Computed values

defect-free single crystal of face-centered cubic Cu, uniaxially strained normal to (001) at 0 K, clamped laterally, no shear deformation, smallest cell, slip suppressed by construction by RPBE (remark: not checked against measurements) => theoretical tensile strength from the maximum of the normal stress–strain curve 20.5 GPa
GaAs [F-43m], ordered alloy with Sn on 1 of 8 Ga sites, neutral Ga7SnAs8 cell of symmetry F-43m, in tension along [111], other stresses relaxed by PBEsol (remark: not checked against measurements; earlier instabilities weren't tested) => ideal tensile strength (first maximum of the true stress) 11.0 GPa, nominal tensile strain at the stress maximum 17.5 %, relative change in theoretical tensile strength σ$_{th}$ vs. the pure host -14.4 %
ScN [Fm-3m], tensile axis ∥ [110], all other σ$_{ij}$ = 0 by RPBE (remark: the same calculation in r2SCAN missed its lab check; in r2SCAN an instability sets in before the peak) => ideal tensile strength (first maximum of the true stress) 39.7 GPa
AlN [P6$_{3}$mc], periodically ordered alloy containing 1 C_N per 8 N lattice sites, Al$_{8}$N$_{7}$C on the wurtzite lattice, uncharged Cm cell, tensile loading in the [0001] direction, other stresses held at zero by HSE06 on r²SCAN geometries (remark: not checked against measurements; the structure may change to another form before the highest stress; the cell distorts with no load, and only one orientation of that was followed; earlier instabilities weren't tested) => theoretical tensile strength (estimated at the strain of the r2SCAN stress peak) 40.2 GPa
perfect crystal of hcp Ru, uniaxially strained normal to (21-30) at 0 K, clamped laterally, no shear deformation, smallest cell, slip suppressed by construction by PBEsol (remark: not checked against measurements) => theoretical tensile strength from the maximum of the normal stress–strain curve 48.1 GPa
ZrN [Fm-3m], stretched along [100] with all other stress components relaxed to a constant 4 GPa hydrostatic pressure, stress and strain in excess of their hydrostatic values by PBEsol (remark: not checked against measurements; in r2SCAN an instability sets in before the peak) => ideal tensile strength (first maximum of the true stress) 34.6 GPa, nominal tensile strain at the stress maximum 12.5 %
MgF$_{2}$ [P4$_{2}$/mnm], rutile structure, uniaxial tensile stress along [100] by RPBE (remark: the same calculation in r2SCAN missed its lab check) => ideal tensile strength (first maximum of the true stress) 10.8 GPa
InP [F-43m], periodically ordered alloy containing 1 S_P per 8 P lattice sites, cell formula In$_{8}$P$_{7}$S, SG F-43m, charge 0, tensile axis [111], other σ$_{ij}$ = 0 by HSE06 on r²SCAN geometries (remark: not checked against measurements; a rough estimate, from a coarse k-mesh; earlier instabilities weren't tested) => theoretical tensile strength (estimated at the strain of the r2SCAN stress peak) 9.28 GPa
TiN [Fm-3m], ordered alloy with Nb on 1 of 8 Ti sites, neutral Ti7NbN8 cell of symmetry Fm-3m, in tension along [100], other stresses relaxed by r²SCAN (remark: not checked against measurements; earlier instabilities weren't tested; the pure host has one before its peak) => ideal tensile strength (first maximum of the true stress) 33.9 GPa, nominal tensile strain at the stress maximum 13.6 %